Simulation summary

Mo thermal ALD on Mo(111) with MoF6 as the precursor and CH3OH as the co-reactant, doses: 10 Pa for 2 s then 100 Pa for 10 s, with 5 s purges; a mean-field microkinetic model on RPBE//rev-vdW-DF2 (worse than guessing on published processes) (remark: this model missed its lab check; saturation is unsure, as dense layers rebuild the surface; etching; that may be false, as this functional puts deposition too far uphill); net Mo deposition per ALD cycle at 300 °C -130 atoms/nm²; net Mo deposition per ALD cycle at 400 °C -420 atoms/nm²
thermal ALD of Mo2N on Mo/N-terminated β-Mo2N(001) from MoO2Cl2, then (CH3)2NNH2, doses: 10 Pa for 2 s then 100 Pa for 10 s, with 5 s purges; a mean-field microkinetic model on RPBE//rev-vdW-DF2 (worse than guessing on published processes) (remark: this model missed its lab check; the model lacks some of a nitride's states, so a lack of growth may be false; saturation is unsure, as dense layers rebuild the surface; no growth of Mo2N; that may be false, as this functional puts deposition too far uphill); net Mo deposition per ALD cycle at 100 °C 0.00 atoms/nm²; net N deposition per ALD cycle at 100 °C 0.00 atoms/nm²; net Mo deposition per ALD cycle at 200 °C 0.00 atoms/nm²; net N deposition per ALD cycle at 200 °C 0.00 atoms/nm²; net Mo deposition per ALD cycle at 300 °C 0.00 atoms/nm²; net N deposition per ALD cycle at 300 °C 0.026 atoms/nm²
thermal ALD of MoSi2 on Mo/Si-terminated tetragonal MoSi2(110) from Mo((CH3)3CN)2(N(CH3)2)2, then SiH3Cl, doses: 10 Pa for 2 s then 100 Pa for 10 s, with 5 s purges; a mean-field microkinetic model on optB88-vdW//rev-vdW-DF2 (worse than guessing on published processes) (remark: this model missed its lab check; growth from the precursor alone may be false; the model has no sink for the precursor's carbon, so any that stays limits growth; saturation is unsure, as dense layers rebuild the surface; no growth of MoSi2, with solid Si3N4 favoured; that may be false, as this functional puts deposition too far uphill; not yet steady); net Mo deposition per ALD cycle at 200 °C 0.0082 atoms/nm²; net Si deposition per ALD cycle at 200 °C 0.016 atoms/nm²; net Mo deposition per ALD cycle at 300 °C 0.0050 atoms/nm²; net Si deposition per ALD cycle at 300 °C 0.010 atoms/nm²; net Mo deposition per ALD cycle at 400 °C 0.017 atoms/nm²; net Si deposition per ALD cycle at 400 °C 0.035 atoms/nm²
thermal ALD of Mo5Si3 on Si-terminated Mo5Si3(110) from MoI4, then SiCl4, then H2, doses: 10 Pa for 2 s then 100 Pa for 10 s then 100 Pa for 10 s, with 5 s purges; a mean-field microkinetic model on optB88-vdW//rev-vdW-DF2 (worse than guessing on published processes) (remark: this model missed its lab check; growth from the precursor alone may be false; unlimited, CVD-like growth from an endless supply of gas); net Mo deposition per ALD cycle at 400 °C 0.23 atoms/nm²; net Si deposition per ALD cycle at 400 °C 0.14 atoms/nm²